{"compound": "AgTe₂Tl₃(010)", "space_group": "P2₁/c", "system": "d_slab = 11.1 Å", "method": "HSE", "remark": "doubtful: differences from other cells or methods may come from unequal k-meshes, smearings or other settings", "calculated E_gap [eV]": 1.3}
{"compound": "Ga₂GeRh₂(101̄0)", "space_group": "P3̄m1", "system": "d_slab = 7.2 Å", "method": "HSE", "calculated E_gap [eV]": 0.0}
{"compound": "CuGaIrZn(100)", "space_group": "I4̄m2", "system": "d_slab = 7.6 Å", "method": "HSE12", "calculated E_gap [eV]": 0.0}
{"compound": "Br₂CsF₂Rb(100)", "space_group": "I4mm", "system": "d_slab = 8.3 Å", "method": "HISS", "calculated E_gap [eV]": 3.7}
{"compound": "BeCN₂", "space_group": "I4̄2d", "method": "GGA-PBEsol", "calculated E_gap [eV]": 4.3}
{"compound": "Zr3TiFe2As3", "space_group": "Amm2", "method": "HSE", "calculated E_gap [eV]": 0.0}
{"compound": "ordered Mg₀.₅Zn₀.₅S", "space_group": "Pmc2₁", "method": "HSE", "calculated E_gap [eV]": 3.9}
{"compound": "Hf₂MgNi₂", "system": "(100)-oriented film, ~7 Å thick, indexed on the ordered crystal's axes, outermost Hf replaced by Sc", "method": "HSE", "calculated E_gap [eV]": 0.0}
{"compound": "AsLa₄PTe₂", "space_group": "Pmm2", "method": "HSE03", "calculated E_gap [eV]": 0.0}
{"compound": "Ag₄In₄S₃Se₅", "space_group": "P1", "method": "HSE12s", "calculated E_gap [eV]": 1.5}
{"compound": "CsKH2Br4", "space_group": "I422", "method": "AM05", "calculated E_gap [eV]": 4.5}
{"compound": "Cs2NbBr2I4", "space_group": "C2/m", "method": "PBEsol+DMFT", "calculated E_gap [eV]": 0.0}
{"compound": "SnGe4C", "space_group": "I-4m2", "system": "(100) surface, 3.8 Å film, hydrogen-capped", "method": "HISS", "calculated E_gap [eV]": 1.0}
{"compound": "Ni2AgSn4", "space_group": "R-3m", "method": "HSE12s", "calculated E_gap [eV]": 0.0}
{"compound": "AuCuPtTi(100)", "space_group": "I4̄m2", "system": "d_slab = 7.8 Å", "method": "MGGAC", "calculated E_gap [eV]": 0.0}
{"compound": "Al₆CuNiTi₄", "space_group": "P3̄m1", "method": "HISS", "calculated E_gap [eV]": 0.0}